Calculated properties

1. monoclinic La₆N₄SeS (space group C2/m): r2SCAN density 6.552 g/cm³, mean distance to the nearest neighbour 2.668 Å, lattice constant a 20.89 Å, lattice constant b 3.843 Å, lattice constant c 6.663 Å, β of the conventional cell 108.6 °
2. monoclinic Cd₂SO (space group Cm): PBEsol density 5.706 g/cm³, mean distance to the nearest neighbour 2.286 Å, lattice constant a 13.77 Å, lattice constant b 3.936 Å, lattice constant c 6.605 Å, β of the conventional cell 117.5 °
3. rhombohedral MgS₂ (space group R-3m): r2SCAN density 2.385 g/cm³, mean distance to the nearest neighbour 2.257 Å, lattice constant a 3.943 Å, lattice constant c 13.72 Å, mean distance from the Mg site to its 8 nearest neighbours 2.930 Å
4. rhombohedral Al₇N₄Sb₃ (space group R3m): r2SCAN density 4.295 g/cm³, mean distance to the nearest neighbour 2.144 Å, lattice constant a 3.088 Å, lattice constant c 85.72 Å, mean distance from the N site to its 4 nearest neighbours 1.891 Å